Computed values

Calculations on an unsupported (111) nanosheet of 2 cation layers taken from the cubic P-43m polymorph of ZrO2 (bare surfaces) with LDA on r2SCAN+rVV10 geometries (remark: not checked against measurements; the film left that phase as it relaxed, and what it became depends on the search) yield a surface excess energy per unit area relative to the parent crystal, averaged over both sides of 1.316 J/m², a total energy relative to the bulk m-phase (P21/c) of 991.2 meV per cation and an absolute value of the vacuum-level discontinuity across the film of 0.00 eV. Calculations on a vacuum-separated Hf0.5Zr0.5O2 (101) slab containing 3 cation planes and constructed from the non-centrosymmetric orthorhombic structure (space group Pca2_1) (polar axis along c, alternating Hf and Zr planes, clean surfaces labeled by the as-cut polarization) with one-shot HSE06 on r2SCAN+rVV10 orbitals and geometries (remark: not checked against measurements; the film left that phase as it relaxed, and what it became depends on the search) yield a surface excess energy per unit area relative to the parent crystal, averaged over both sides of 1.505 J/m² and a total energy relative to the bulk m-phase (P21/c) of 1218.4 meV per cation.